First-principles data

crystal	space group	case	functional	remark	result	experiment
InGa5P6	P31m, trigonal	keeping the InGa5As6 lattice	ωB97X	-	theoretical band gap 5.87 eV	-
Au3VSSe3	R3m, rhombohedral	keeping the Ag3VSSe3 lattice	DD-r2SCANH	-	theoretical smallest direct gap 1.477 eV	-
CuAlO2	R-3m	-	CAM-B3LYP	-	onset of strong absorption (10 per μm) 7.468 eV; reflectance at 589 nm 7.741 %; refractive index at 589 nm 1.771; extinction coefficient at 589 nm 0.000; refractive index at 193 nm 1.992; extinction coefficient at 193 nm 0.000	-
RbInPH	P63mc, hexagonal	-	DFT (PBEsol)	-	hole mass (harmonic mean over directions) 0.256 m_e; shear modulus (Hill average) 20.86 GPa; Young's modulus (Hill average) 51.57 GPa; elastic constant C11 73.66 GPa; elastic constant C12 28.47 GPa	-
HZO (HfZrO4)	Pmn21, orthorhombic	-	DFT (PBEsol)	-	highest zone-centre vibration of the computed cell 683.9 cm⁻¹; energy of mixing from HfO2 and ZrO2 in the Pnma structure 0.232 meV/atom	-
HfSnS2Se2	Pm, monoclinic	-	r2SCAN+rVV10	-	theoretical band gap 0.00 eV	-
SbAsO4	I41/a, tetragonal	-	DFT (r2SCAN)	-	energy of formation -1.26 eV/atom	-
InAl2BAs4	P3m1, trigonal	-	GFN1-xTB (tight binding)	-	lowest optical phonon at the zone centre (negative if imaginary) -40.37 cm⁻¹	-
Ag3Cd	Pm-3m	-	MS2	-	density of states within about 0.2 eV of the Fermi level 0.264 states/eV per atom; mean Fermi velocity 12.85 10⁵ m/s	-
LaBiRuAlO6	R3, rhombohedral	-	DFT (LDA)	doubtful: it includes the strain energy of another functional's geometry	energy of mixing from La2RuAlO6 and Bi2RuAlO6 in the R-3 structure -3.855 meV/atom	-
MgCd4Se4S	P1	-	DFT (PBEsol)	doubtful	mean electronic relative permittivity 6.749; long-wavelength refractive index (mean over directions) 2.598	-
Pb2CdSnTe4	R3m	+2% uniaxial strain along [0001]	HISS	-	theoretical smallest direct gap 1.323 eV; energy relative to the unstrained cell 0.884 meV/atom; uniaxial stress, positive in tension 0.437 GPa	-
o-MAX TiMo2AlC2	-	-	DFT (r2SCAN)	-	resistivity from phonons at 300 K (in the basal plane) 44.54 μΩ cm; resistivity from phonons at 300 K (along c) 102.0 μΩ cm; electron-phonon coupling constant λ 0.581; electrons' mean free path at 300 K 3.167 nm	-
Ba2Mg2O2SeTe	P3m1	-	hybrid DFT (HSE06)	-	theoretical smallest direct gap 2.992 eV	-
germanium disulfide (GeS2)	P3121, trigonal	+1.5% isotropic strain within the (0001) plane	HISS	-	theoretical smallest direct gap 3.643 eV; energy relative to the unstrained cell 2.075 meV/atom; mean in-plane stress, positive in tension 0.940 GPa	-
Li2InYSe4	P2/m, monoclinic	-	PET-MAD-S 1.6 (machine-learned potential)	-	bulk modulus 43 GPa	-
Nb3Rh	Pm-3n, cubic	-	DFT (PBEsol)	without LO-TO splitting	top optical phonon 284 cm-1	-
gallium nitride (GaN)	-	+4.5% shear, axes [0001] and [1-100]	PBEsol on HSE06 bands + SOC	-	electron mobility at 300 K (mean over directions) 1719 cm²/(V s); hole mobility at 300 K (mean over directions) 145.3 cm²/(V s)	unstrained GaN (hexagonal, P63mc): hole mobility = 10 cm²/(V s) (300 K); unstrained GaN (wurtzite, P63mc): electron mobility = 1000 cm²/(V s)
InGaAl4P2As4	Cm, monoclinic	-	hybrid DFT (HSE06)	-	volume 22.9 Å³/atom	-
NbAg2Cu	P4/mmm	on the lattice of NbRu2Cu	PBEsol+SOC	-	largest spin moment on one atom 0.001 μB	-
MgY3N	Pm-3m, cubic	+1.5% isotropic strain within the (001) plane	hybrid DFT (HSE06)	without LO-TO splitting	top optical phonon 342 cm-1	-
GeSiC2	R3m, rhombohedral	-	DFT (r2SCAN)	-	volume 11.6 Å³/atom	-
Mg2ScSn	P4/mmm	-	DFT (PBEsol)	-	density of states within about 0.2 eV of the Fermi level 0.375 states/eV per atom; mean Fermi velocity 6.392 10⁵ m/s	-
Rb4H4TeS3	Cm, monoclinic	-	MACE-MPA-0+D3(BJ) (machine-learned potential)	-	energy of formation -0.69 eV/atom	-